First-principles data

Formula; Space group; Theory; mh* along b [m₀]; mh* (7° from c*) [m₀]; Valence-band hole effective mass at an angle of 7° to a [m₀]
KScGe2O6; No. 15; r²SCAN; 4.1; 4.5; 9.1